The (11-20) surface plane of Hg₂Zn₃Se₃Te₂ (space group R3m) (4.2 Å slab) was studied in DFT (PBEsol), where its E_surf equals 0.2 J m⁻².
The (0 1 0) surface plane of Bi₄SeTe₅ (space group C2/m) (8.7 Å slab) was studied in DFT-LDA (remark: doubtful: it includes the strain energy of another functional's geometry), where its E_surf equals 0.4 J m⁻².